reaction MoCp(CO)2(NO)* → MoCp(CO)(NO)* + CO* on Mo(110) precovered with 11.4 H per nm², slab area 1.75 × 10⁻¹⁴ cm² per cell by optB88-vdW//rev-vdW-DF2 (remark: the same calculation in rev-vdW-DF2 missed its lab check on clean surfaces' barriers; the barrier may be too high, as the path starts above the reactants' lowest state) => E_TS relative to the gas-phase reactant -3.97 eV, ΔE_TS relative to the clean surface (gas-phase reference for both) 1.45 eV
gaseous ZnCl(NiPr2), name: chloro(diisopropylamido)zinc by ωB97M-V without VV10//ωB97X-D3(BJ) => total dipole moment 2.89 D
fluorinated α-Al2O3(0001), with 15.3 F per nm², reaction Al* + 3 F* + 2 PMe3(g) → Al vacancy + AlF3(PMe3)2(g) at a top Al atom (originally bonded to 3 O and 3 F), 1.37 nm² cell by ωB97M-V//r²SCAN+rVV10 (remark: not checked against measurements) => energy of the overall reaction per atom removed 2.55 eV
gas-phase reaction Ni(EtCp)2 → Ni(EtCp) + EtCp by a collision-limit estimate on r²SCAN-D4//PBE0-D3(BJ) (remark: not checked against measurements) => log10 k_∞ (s⁻¹), upper bound, 200 °C -20.3, log10 k_∞ (s⁻¹), upper bound, 300 °C -13.1, log10 k_∞ (s⁻¹), upper bound, 400 °C -8.1
W (110), bare, reaction Mo(NMe2)4 → C8H23MoN4* + H* (by C-H scission; Mo(NMe2)4 = tetrakis(dimethylamido)molybdenum) at a full inhibitor layer of acetylacetone (enol) (bound by Hacac → C5H7O2* + ½ H2; 2.7 per nm²), less one molecule per cell,, in-plane cell area 1.48 nm², pressure of the gas 10 Pa by transition-state theory on optB88-vdW//r²SCAN+rVV10 (remark: not checked against measurements; an unconfirmed saddle; its electronic state is in doubt; with estimated vibrations) => Arrhenius activation energy of the reaction from the adsorbed state at 250 °C 0.61 eV, log10(k/s⁻¹) from the adsorbed state at 250 °C 2.7
reaction Rh(C2H4)2(acac)(g) + 43/4 O2(g) → Rh(s) + 7 CO2(g) + 2 CO(g) + 15/2 H2O(g), acac: acetylacetonate by CCSD(T) with measured sublimation enthalpies => ΔH_r at 298 K -47.47 eV
hexafluoroacetylacetone (enol) adsorbed on bare β-Mo2N(001), coverage 0.69 per nm², intact by vdW-DF2 (remark: the same calculation in r2SCAN+rVV10 missed its lab check; the surface is metastable, as it has a lower form) => E_ads (negative for stable adsorption) -2.71 eV
the reaction CHCHCHCHCH* → CHCHCHCCH* + H* on Co/Si-terminated CoSi(100) by RPBE//rev-vdW-DF2 => barrier height from the adsorbed reactant to the transition state 0.96 eV
amorphous InGaZnO4 with 6.9 OH per nm², reaction Ru(tmm)(CO)3 → Ru(tmm)(CO)2* + CO (Ru(tmm)(CO)3 = tricarbonyl(trimethylenemethane)ruthenium) at a full inhibitor layer of butanethiol (bound by BuSH + OH* → C4H9S* + H2O; 5.2 per nm²), less one molecule per cell,, 1.16 nm² cell, gas at 10 Pa by transition-state theory on HSE06-D3(BJ)//r²SCAN+rVV10 (remark: not checked against measurements; a higher saddle may lie on the way; no saddle was found; one patch of a glass that a learned potential made; the products lie above the transition state; the slab has a lower form; with estimated vibrations) => log10 of the net turnover frequency in s⁻¹ at 150 °C, neglecting competing reactions -29.9, log10 of the net turnover frequency in s⁻¹ at 250 °C, neglecting competing reactions -24.2, log10 of the net turnover frequency in s⁻¹ at 350 °C, neglecting competing reactions -20.4
O vacancy near the nitrided SiO2/4H-SiC interface (polar faces), nitrided SiO2/4H-SiC(0001) interface 1 (Si face), 3.0 Å into the a-SiO2, site coordinated by 2 Si by r²SCAN (remark: one site in one model; a metastable level in HSE06; the same calculation in HSE06 missed its lab check) => thermodynamic transition level ε(+1/0) relative to the 4H-SiC valence band maximum 0.16 eV
amorphous phosphosilicate with a 1:8 phosphorus-to-silicon atom ratio (represented by Si32P4O74), one triplet O2 molecule, bottleneck of one supercell, Si9P1O10 ring, centered 1.44 Å from the nearest atom of the pristine host, shortest guest–host distance 2.55 Å for O···O by r²SCAN+rVV10 (remark: not checked against measurements; the glass is a bond-switching model; the search can miss sites where the gas takes an electron or reacts) => permeation energy barrier ΔE_perm (top of the easiest pathway through the glass, with the free gas as zero) 0.71 eV, energy barrier for diffusion along the easiest path through the glass (highest point minus lowest-energy site) 1.06 eV, ZPE correction to the permeation barrier 0.05 eV
monoclinic HfO2 (space group P21/c), W on Hf's site, charge 0, spin 1, about C1 symmetry, nucleus: Hf with 7 O at 2.04 to 2.25 Å, 3.41 Å from the atom with the most spin, mean of 2 alike by PBEsol on HSE06 geometries (remark: hardly checked against measurements for such a metal; the isotropic part lacks core polarization) => Hf-177 isotropic HFCC 10.1 MHz, ¹⁷⁷Hf anisotropic hyperfine parameter b (A∥ = a + 2b) 0.32 MHz
unsupported (111) nanosheet comprising 5 cationic layers of m-Hf0.5Zr0.5O2 (P21/c), Hf and Zr ordered on alternate planes, 4 peroxide-forming O added to each side of the 49 Å² slab cell by one-shot HSE06 on r²SCAN+rVV10 orbitals and geometries (remark: not checked against measurements) => surface energy per unit area (mean of both faces, relative to the crystal and free O2 at 0 K) 2.2 J/m^2, energy with respect to the bulk monoclinic (P21/c) phase and isolated O2 at 0 K 664.0 meV per cation, ΔE per O added as peroxide (from bare film + O2, ΔE < 0 favourable) 0.671 eV, ionization energy shift with respect to the bare film (referenced to the bulk band edge, average of both faces) 1.05 eV
In-Ga-O in the amorphous phase (In:Ga at. ratio 1:1), In atom (bonded to 5 O; 2.77 Å from the defect) at interstitial H (charge -1; as a hydroxyl; nearest metals Ga at 2.5 Å, In at 2.6 Å, In at 2.8 Å, In at 2.9 Å and In at 3.0 Å) by HSE06 on r²SCAN geometries (remark: such values missed their lab check, which had only other elements; a learned potential made the glass; metals trap two of the electrons, and in HSE06 such forms are almost never as stable as charge +1; includes a lasting rearrangement of the glass; the sign means little, as η is near 1) => ¹¹⁵In NMR quadrupolar coupling parameter C_Q -292 MHz
Al2O3 on Al0.25Ga0.75N(0001), O atom (bonded to 2 Al at 1.71 to 1.73 Å with an angle of 140°; 1.5 Å into the amorphous Al2O3 from the interface at the N face (000-1) of Al0.25Ga0.75N) in a stack by HSE (remark: one small model of the interface; the glass has partly ordered) => q_IAO(O) in the ground state -0.95 e
bare anatase TiO2(001), etch step HF(g) → F (on 1 Ti) + H (on 1 O) (HF splitting its H-F bond, starting over Ti and O), 1.28 nm² cell by r²SCAN+rVV10 (remark: not checked against measurements; no saddle was found) => activation barrier relative to the initial state 0.00 eV